crystal	case	theory	remark	lowest resonant phonon-scattering frequency (sharp or broad, from the scattering phase shifts) [THz]
sapphire (aluminum oxide)	vanadium-for-Al substitution, q = -1, spin state 2S = 3	PBEsol (partly with r²SCAN force constants) + T-matrix	not checked against measurements; the defect's scattering is probably a little low; a charged defect's resonance can depend on the cell's size; leaves out scattering by the defect's spin or reorientation	10